DFT results

According to PBE+D3(BJ), a 2D sheet of W₂NbS₄Se₂ [Cm, No. 8] (1L) has a density of electronic states g(E) within roughly 0.2 eV on either side of the Fermi level of 0.412 states/eV per atom.